First-principles data

| formula | symmetry | theory | result | experimental value |
|---|---|---|---|---|
| Ca₂CoH₄ | #139 | r2SCAN | net magnetic moment 0.0 μB/atom | - |
| jacobsite (manganese ferrite) | - | r2SCAN+U | density 4.93 g/cm³; energy above competing phases -39 meV/atom | density = 4.87 g/cm³ (spinel, X-ray density) |
| CaCu₂O₃ | #59 | r2SCAN+U | shear modulus 34 GPa; Young's modulus 86 GPa | - |
| dicalcium silicide | #189 | r2SCAN | shear modulus 28 GPa; Young's modulus 68 GPa | - |
| NiAl₂O₅ | #11 | r2SCAN+U | density 4.08 g/cm³; energy above competing phases 92 meV/atom | - |
| Co₇H | #166 | r2SCAN | bulk modulus 205 GPa | - |
| Zn₂Ga₃Ge₅ | #51 | r2SCAN | volume 20 Å³/atom | - |
| CuVO₃ | #204 | r2SCAN | largest atomic moment 0.54 μB; magnetisation 0.00 T; size of the spin polarisation at Fermi level 100 % | - |
| Cu₄Ti₃O₈ | #13 | r2SCAN | bulk modulus 108 GPa | - |
| VOI | Pmmn | r2SCAN+rVV10 | bulk modulus 44 GPa | - |
| MgNb2O4 | Pbcm | r2SCAN | net magnetic moment 0.0 μB/atom | - |
| WSi₃ | #70 | r2SCAN | volume 15 Å³/atom | - |
| LiBaSr₂Sc₂GaAs₂O₅ | #67 | r2SCAN | volume 17 Å³/atom | - |
| Sr₂ZnGeS₅ | #14 | r2SCAN | net magnetic moment 0.0 μB/atom | - |
| zirconia | #15 | r2SCAN | formation energy -3.6 eV/atom | ZrO2 (baddeleyite, P21/c): formation enthalpy = -258.2 kcal/mol |
| NaAg₂Cu₂Fe₅Se₁₀ | #82 | r2SCAN | formation energy -0.4 eV/atom | - |
| ZnTi₂GeS₆ | #74 | r2SCAN+rVV10 | net magnetic moment 0.0 μB/atom | - |
| (210)-oriented Zr₄Ru surface | #87 | r2SCAN | work function 4.0 eV | - |
| Zn₂AuInO₄ | #194 | r2SCAN | net magnetic moment 0.0 μB/atom | - |
| FeGaGe₂ | #65 | r2SCAN | volume 16 Å³/atom | - |
| Bi2O3 | P42 | DD-r2SCANH with spin-orbit coupling | excess of the least direct gap over the band gap by DD-r2SCANH 0.46 eV | - |
| Ti₂Ru₂Si | #164 | r2SCAN | density 7.80 g/cm³; energy above competing phases 46 meV/atom; cohesive energy 6.18 eV/atom; states at Fermi level 0.13 per eV per atom | - |
| Ba2ZnZrS5 | Cmcm | r2SCAN | density 4.33 g/cm³; energy above competing phases 87 meV/atom; cohesive energy 4.76 eV/atom | - |
| Nb2MoO7 | P21/c | r2SCAN+rVV10 | formation energy -2.7 eV/atom | - |